Computed values

When a regular As-As bond with added 2 F near the interface of Al2O3 on As-terminated In0.5Ga0.5As(001) (1.2 Å into the In0.5Ga0.5As from interface 2, the lower As-terminated (001) face of In0.5Ga0.5As against Al2O3) is calculated with DFT (r2SCAN) (remark: one site in one model; a lower state of another sort isn't counted; includes a wider rearrangement of the stack; not checked against measurements), the binding energy (positive if bound) relative to 2 free F atoms (charge 0 before and after) is 9.26 eV.
When an O vacancy with added 2 F near the interface of orthorhombic Hf0.5Zr0.5O2(100) on amorphous Al2O3 (0.0 Å into the amorphous Al2O3 from interface 1) is calculated with hybrid DFT (HSE06) (remark: one site in one model; a lower structure may be missing; not checked against measurements), the binding energy (positive if bound) relative to 2 free F atoms (Fermi level at mid-gap of orthorhombic Hf0.5Zr0.5O2) is 8.39 eV.
When O vacancy with 2 added F atoms near the amorphous La2O3/amorphous SiO2 interface (0.5 Å from interface 1 on the amorphous La2O3 side) is calculated with hybrid DFT (HSE06) (remark: one site in one model; a nearby site is lower; a lower state of another sort isn't counted; a lower structure may be missing; not checked against measurements), the binding energy (positive if bound) relative to 2 free F atoms (Fermi level at the VBM of amorphous La2O3) is 8.23 eV.